Crystal	Space group	Case	Method	Remark	Result
VLiRb₂F₆	Fm3̄m	Ti replacing vanadium, 1 in 4	DFT (PBEsol)	doubtful: the cell isn't fully relaxed	near-Fermi-level density of states (DOS, window half-width ≈ 0.4 eV) 0.427 states/eV per atom; spin polarization P close to the Fermi level 92.71 %; total spin moment per cell 7 μ_B; maximum local spin moment 1.634 μ_B
ordered In₀.₂₅Al₀.₇₅As₀.₅Sb₀.₅	R3m	neutral Sb on the Al site (next to 1 As and 3 Sb), 32-atom cell, from the pure elements	MACE-MPA-0 (machine-learned potential)	-	formation energy E_f 1.50 eV
CCdTS (Cu₂CdSnS₄)	Pmn2₁	Bi replacing Cd, 1 in 4	DFT-LDA	doubtful: it includes the strain energy of another functional's geometry	ΔE_sub 2.08 eV
V₂BaF₆(112̄0) surface	P3̄1m	11.0 Å film	DFT (PBEsol)	not the ground state	maximum local spin moment 2.343 μ_B